DFT results

compound	system	method	remark	shortest Nb–N bond length, q = -2 [Å]	Nb off-site displacement, q = -2 [Å]	shortest Nb–N bond length, q = -4 [Å]	Nb off-site displacement, q = -4 [Å]
β-N₄Si₃	substitutional niobium impurity at the silicon site (Nb_Si)	HSE06 hybrid DFT	this charge state isn't settled	2.00	0.43	1.79	0.79